Computed values

crystal & space group & system & method & remark & surface energy per unit area [J/m2] \\
\hline
orthorhombic Sc$_{3}$In$_{2}$N$_{5}$ (scandium indium nitride) & Immm & (010)-oriented surface, slab thickness = 6.9 Å & PBE & doubtful: it includes the strain energy of another functional's geometry & 0.8 \\